DFT results

Within HSE06 on r2SCAN geometries, an H atom (neighbours Ga at 1.57 Å (which has 3 O); nearest O at 2.26 and 2.42 Å) at an O vacancy holding one H (charge 0; as H on metal; the missing O was bonded to 2 Ga and 1 Zn; nearest metals Ga at 1.7 Å, Ga at 1.8 Å, Zn at 2.4 Å, Ga at 2.9 Å and Ga at 3.1 Å) in amorphous ternary oxide containing gallium and zinc in a mole ratio of 5 to 1 (remark: a learned potential made the glass; this form is never the stable one in HSE06) is found to have a site-projected s spin magnetisation (PAW sphere) of 0.001 electrons.
Within ωB97M-V/SMD//B3LYP-D4, the aqueous cleavage of the Si-As bond of Si(OH)3-AsH2 (a cluster model of arsenic-doped silicon) by HF2⁻ (with 3 extra explicit water molecules and 1 M etchant, via an associative route) (remark: this method missed its lab check; in ωB97M-V/SMD it lies below a neighboring minimum, so is no barrier from that side) is found to have a Gibbs free energy of TS2 (Si–As bond cleavage) relative to the separated reactants at 25 °C of 32.5 kJ mol⁻¹ and a free energy of the third activated complex (H transfer) relative to the sum of the individual reactant free energies at 25 °C of 13.4 kJ mol⁻¹.
Within r2SCAN+rVV10, the reaction P=O + HF → P(F)-OH of one molecule with one P=O bond in BPSG dielectric containing three boron and two phosphorus atoms per 14 silicon atoms (represented by Si28B6P4O75) (mean from a sample of 3 typical bonds) (remark: this method missed its lab check on reaction energies; the glass is a bond-switching model) is found to have a reaction energy relative to the gas-phase molecule and the pristine glass (negative = exothermic) of -0.28 eV.
rock salt Al0.67Sc0.33N with In on 12.5% of the cation sites (stress-free, one quasi-random Al26Sc16In6N48 cell) was studied in r2SCAN+rVV10 (remark: this method missed its lab check), where its energy relative to the wurtzite phase equals 169.3 meV per formula unit.
An In atom (with a share of the trapped electrons; neighbours O at 2.21, 2.22, 2.22 and 2.29 Å; nearest metal Zn at 3.04 Å; 1.96 Å from the defect) at an O vacancy (charge 0; the missing O was bonded to 3 In; nearest metals In at 2.0 Å, In at 2.1 Å, In at 2.3 Å, In at 2.9 Å and Zn at 3.2 Å) in amorphous 10:1:1 indium-gallium-zinc oxide was studied in r2SCAN meta-GGA (remark: not checked against measurements; a learned potential made the glass; it may ionize in a larger cell; with the core hole its sign may differ), where its initial-state chemical shift of the In 1s binding energy from its mean in the defect-free film equals 0.70 eV and its initial-state contribution to the In 1s binding energy shift, referenced to the same atom with no defect present equals 0.32 eV.
Within ωB97M-V/SMD//B3LYP-D4 with 12 explicit outer waters, aqueous [PtCl3(OH)3]²⁻ (octahedral, singlet) is found to have a sum of IAO charges on the outer-shell water molecules of -0.50 e.
Within vdW-DF2, S adatom on clean Ru(0001) (0.99 adsorbates per nm²) is found to have a minimum S-Ru distance between adsorbate S and surface Ru of 2.37 Å.
Within rev-vdW-DF2, the reaction N2H4* → 2 NH2* on Mo(110) precovered with 10.7 F per nm² (1.12 nm² cell) (remark: this method missed its lab check on clean surfaces' barriers; the layer has a lower arrangement that the search missed) is found to have an activation energy from the adsorbed reactant of 0.70 eV, a reverse activation energy relative to the separately adsorbed products of 2.74 eV and an E_TS(covered) − E_TS(clean), both relative to the gas phase of -0.03 eV.
IrCl(CO)3(ad) + H(ad) → Ir(CO)3(ad) + HCl(ad) on IrSi(011) (Si termination, b < a < c) was studied in rev-vdW-DF2 (remark: this method puts whole depositions too far uphill), where its reaction energy relative to isolated adsorbed species, without coadsorbate interactions equals 0.50 eV.
the Σ57 (871)[-111] symmetric tilt grain boundary in fcc Al was studied in LAK + Landauer transport (remark: the same calculation in r2SCAN missed its lab check; may depend on the cell's size), where its RA equals 0.240 fΩ m², its electron reflection coefficient R (mean) equals 24.3 % and its Landauer conductance per unit area equals 1.015 ×10¹⁵ S/m².
Within r2SCAN meta-GGA, an O atom (bonded to 1 In, 1 Ga and 1 Zn; 2.63 Å from the defect) at an O vacancy holding one H (charge -1; as H on metal; the missing O was bonded to 2 Ga and 1 Zn; nearest metals In at 2.0 Å, In at 2.1 Å, In at 2.4 Å, Ga at 2.8 Å and Ga at 3.5 Å) in amorphous InGaZnO4 (remark: such values missed their lab check; a learned potential made the glass; it may ionize in a larger cell; metals trap two of the electrons, and in HSE06 such forms are almost never as stable as charge +1) is found to have an electric quadrupole coupling constant C_Q of the O-17 nucleus of 5.73 MHz and a η (EFG) of 0.13.
an isolated pair of neutral Mo and Sn atoms (lowest electronic state found, spin-unrestricted) was studied in scalar-relativistic r2SCAN, where its expectation value of the S² operator with the atoms 0.35 Å apart equals 6.01, its expectation value of the S² operator with the atoms 0.4 Å apart equals 6.02, its expectation value of the S² operator with the atoms 0.45 Å apart equals 6.02, its expectation value of the S² operator with the atoms 0.5 Å apart equals 12.04, its expectation value of the S² operator with the atoms 0.6 Å apart equals 0.00 and its expectation value of the S² operator with the atoms 0.7 Å apart equals 0.00.
gaseous RuF(NH2) (name: amidofluororuthenium) was studied in r2SCAN-D4//ωB97X-D3(BJ), where its spin-state splitting E_triplet − E_quintet (no ZPE) equals 0.45 eV.
Within rev-vdW-DF2//r2SCAN+rVV10, the reaction SiHCl3(g) → SiCl3* + H* (dissociative adsorption) at neighbouring atoms of two dimers in one row (bare Si and bare Si) on hydrogen-passivated (2×1) reconstruction of the silicon (001) surface, outside the reaction site (surface supercell of 2.36 nm²) (remark: not checked against measurements) is found to have a ΔE_ads before reaction (negative if bound) of -0.40 eV and a reaction energy with the separated reactants as the zero of energy, to the product of -2.65 eV.
Ge–Si bond cleavage in GeHF2-SiH3 (a cluster model of SiGe) by F⁻ in aqueous solution (with 3 extra explicit water molecules and 1 M etchant, via an associative route) was studied in r2SCAN-D4/SMD//B3LYP-D4 (remark: this method missed its lab check), where its ΔG(separated reactants → reactant complex) at 25 °C equals 31.8 kJ mol⁻¹, its Gibbs energy change from the separated reactants to the first intermediate (adduct) at 25 °C equals 1.5 kJ mol⁻¹, its ΔG(separated reactants → transition state 2) for forming the Ge–O bond at 25 °C equals 52.9 kJ mol⁻¹, its relative Gibbs energy of the adduct INT2 (25 °C, separated reactants as zero) equals 47.3 kJ mol⁻¹, its free energy of the third transition state (Ge-Si bond breaking) with respect to the isolated reactants at 25 °C equals 136.2 kJ mol⁻¹ and its Gibbs free energy of intermediate 3 (bond cleaved, new group on the central atom) relative to the separated reactants at 25 °C equals 118.8 kJ mol⁻¹.
Within PBE0-D3(BJ)/SMD//B3LYP-D4, the aqueous cleavage of the Si-F bond of Si(OSiH3)(OH)2-F (a cluster model of fluorinated SiO2) by OH⁻ (with 3 extra explicit water molecules and 1 M etchant, via an associative route other than the lowest route identified) (remark: this method missed its lab check) is found to have a Gibbs energy of activation at 25 °C taken as the largest increase from the reactants or any preceding minimum of 64.2 kJ mol⁻¹.
Within HSE06 at r2SCAN's lattice, the Mg_Si defect in β-Si3N4 (q = 0, point group Cs) is found to have a mean separation of the defect's magnesium atom from 4 neighbouring nitrogen atoms of 1.954 Å.
the transition state of the gas-phase addition WOCl4 + HI → W(OH)Cl4I (singlet path) was studied in ωB97X-D3(BJ), where its modulus of the imaginary frequency ω‡ equals 1360 cm^-1 and its Hirshfeld charge of the first reactant fragment equals -0.09 e.
An isolated 1.24 nm thick (111) slab of cubic Cu in Fm-3m (6-atomic-layer slab, ordered O adsorption on the top side at a coverage of 9 × 10¹⁴ atoms/cm²) was studied in RPBE on rescaled r2SCAN geometries (remark: not checked against measurements), where its [E(slab + n O) − E(slab) − (n/2) E(O2)]/n without ZPE equals -0.75 eV.
Within HSE06 ΔSCF on r2SCAN geometries, a metal with a share of the trapped electrons at interstitial H (charge -1; with two electrons trapped on metals) in amorphous In-Ga oxide (In:Ga = 1:1) (remark: not checked against measurements; a learned potential made the glass; without the cell's charged background, about 0.2 eV higher per unit of positive charge; some sites may ionize in a larger cell; most sites include a lasting rearrangement of the glass; most sites are probably less stable than at charge +1) is found to have a ΔE_B(Ga 2p) relative to the Ga average in the defect-free film (mean of 6 sites where the atom is Ga) of -0.68 eV, a minimum Ga 2p core-level shift (CLS) across 6 Ga sites, referenced to the mean Ga binding energy in the defect-free film of -1.32 eV and a highest Ga 2p core-level shift among 6 Ga sites, relative to the mean Ga 2p binding energy of the defect-free film of -0.37 eV.
Within DD-PBE0, the F_O defect in a-In-Ga-Zn-O with a cation ratio of In:Ga:Zn = 2:1:3 (on the O site with neighbors In (2.10 Å), In (2.10 Å), Zn (2.17 Å) and In (2.26 Å) in the pristine host) (remark: a learned potential made the glass; not checked against measurements; one site in one model) is found to have a reaction energy ΔE for V_O (charge 0) + ½F2 → filled site (charge +1) with E_F at the conduction band minimum (negative if favourable) of -4.74 eV and a reaction energy ΔE for V_O (charge +2) + ½F2 → filled site (charge +1) with E_F at the conduction band minimum (negative if favourable) of -4.53 eV.
the gas-phase dissociative electron attachment e⁻ + AlMe2(NSi2H6) → AlMe(NSi2H6)⁻ + CH3 was studied in B2GP-PLYP-D3(BJ)//ωB97X-D3(BJ) (remark: not checked against measurements), where its E_th (thermochemical, 0 K) equals 2.15 eV.
P42/nmc-phase Hf0.5Zr0.5O2 whose cation sites are 6.25% Ca and whose O sites are 3.12% vacant, the vacancies compensating the dopant (zero external stress, random alloy modelled by one Hf15Zr15Ca2O62 SQS) was studied in r2SCAN+rVV10 (remark: the tetragonal cell is distorted, and is tetragonal only on average), where its mean BEC of Ca equals 2.54 e, its mean BEC of Hf equals 5.21 e, its mean BEC of Zr equals 5.32 e and its mean BEC of O equals -2.63 e.
Within transition-state theory on optB88-vdW//r2SCAN+rVV10, the reaction [C4H12NSi]* + Mo(C6H6)2 → [C4H12NSi]Mo(C6H6)* + C6H6 at a full inhibitor layer of bis(dimethylamino)dimethylsilane (bound by SiMe2(NMe2)2 + H* → SiC4H12N* + C2H7N; 2.1 per nm²), less one molecule per cell, on a-SiO2 (4.1 OH/nm²) (1.45 nm² supercell, gas pressure 10 Pa) (remark: not checked against measurements; from a constrained structure, not a true saddle; one patch of a glass that a learned potential made; the reference layer relaxed to a lower form; the slab has a lower form; with estimated vibrations) is found to have a log k (base 10, k in s⁻¹) for the surface reaction from the adsorbed state at 250 °C of -12.2.